crystal & space group & theory & remark & energy of mixing from RbKCd2P2 and RbKCd2As2 in the P-3m1 structure [meV/atom] \\
\hline
Rb3K3Cd6As4P2 & C2/m, #12 & CAM-B3LYP & doubtful: it includes the strain energy of another functional's geometry & 0.767 \\
Rb3K3Cd6AsP5 & P31m, #157 & LAK & doubtful: it includes the strain energy of another functional's geometry & 1.013 \\